{"compound": "Si/amorphous Mo₀.₃₃Si₀.₆₇ interface (sample 1) with As in place of Si at site 2 of layer 1 (neighboring atoms: 2 Mo and 3 Si)", "method": "r2SCAN (VASP, unrelaxed, k points: 4)", "E_seg (bulk → site) [eV]": -0.31, "change in electron Schottky barrier height [eV]": -0.103}
{"compound": "As for Si in plane 2 (site 1, with 4 Si as neighbours) at a contact of amorphous Pt0.50Si0.50 on Si, sample 4", "method": "HSE06+SOC", "E_seg (bulk → site) [eV]": -1.12, "change in electron Schottky barrier height [eV]": -0.430}